ωB97X-D3(BJ) gives the gas-phase formation of V(OOH)Cl3 and HCl from VCl4 and H2O2 by protonolysis a length of the newly formed V–O bond in the first product of 1.80 Å, a Mayer bond order of the first product's new vanadium–oxygen bond of 1.36, a Hirshfeld atomic charge of vanadium in product 1 of 0.36 e, a H–Cl internuclear separation for the new bond in the second-listed product of 1.28 Å and a MBO of the newly formed H–Cl bond in product 2 of 0.99.